Within WC, a neutral C vacancy (site 6 of 7) in Si₅C₇ (Pm) (silicon-rich, 24 atoms/cell) (remark: doubtful: it includes the strain energy of another functional's geometry) is found to have a formation enthalpy of 1.98 eV. Within r2SCAN+SOC, Ba₂YMoO₆ (Fm3̄m) is found to have a density of electronic states g(E) within roughly 0.2 eV on either side of the Fermi level of 0.378 states/eV per atom. MgAl2SeS3 (Cm) was studied in PBEsol, where its shear modulus (VRH average) equals 19.76 GPa, its aggregate Young's modulus Y (VRH) equals 51.38 GPa, its maximum zone-centre phonon frequency ω_max of the modelled cell equals 471.2 cm^-1, its mixing enthalpy with respect to I4̄2m MgAl₂Se₄ and I4̄2m MgAl₂S₄ equals 3.581 meV/atom, its VRH Poisson's ratio equals 0.300 and its speed of sound (longitudinal, polycrystalline) equals 5.063 km/s. Within r²SCAN, the (010) face of InAlN₂ (Pna2₁) (film thickness 10.0 Å) is found to have a VBM depth below vacuum of 5.66 eV.